First-principles data

Crystal & Symmetry & System & Method & Remark & E_vac − EF [eV] \\
\hline
HfPtCuIn(110) slab & F-43m & 6.8 Å film & DFT (PBEsol) & - & 4.38 \\
CoNi2Al4(100) slab & C2/m & 13.1 Å film & r2SCAN meta-GGA & doubtful: the k-mesh, or the interpolation on it, may be too coarse & 4.32 \\
ScTa2Ga4 & - & (101) slab, about 13 Å thick (on the ordered crystal's own axes), with Zn for the outermost Ga & DFT (PBEsol) & - & 4.52 \\
Ti4C2SSe(11-20) slab & P-6m2 & 6.4 Å film & r2SCAN+D3(BJ)-ATM & - & 3.99 \\
Y2SiS(100) slab & I41/amd & 11.2 Å film & optB88-vdW & - & 3.99 \\
Pt2Pd3Cu & P4/mmm & (110) surface, 3.9 Å film & HSE06 hybrid DFT & - & 5.23 \\
BaZnAl2(11-20) slab & R-3m & 6.5 Å film & AM05 & - & 2.60 \\
Y5RuCu4 & P4/mmm & (101) surface, 10.0 Å film & r2SCAN meta-GGA & - & 3.43 \\
CoTi2Ge2(100) slab & P4/mbm & 6.1 Å film & r2SCAN meta-GGA & - & 4.16 \\
lacunar spinel V4GaSe8(001) slab & F-43m & 5.0 Å film & r2SCAN meta-GGA & - & 5.01 \\
LaY3Ag2(110) slab & P4/mmm & 7.6 Å film & r2SCAN meta-GGA & - & 3.08 \\
BaCuSn(110) slab & C2/m & 12.4 Å film & HSE06 hybrid DFT & - & 2.54 \\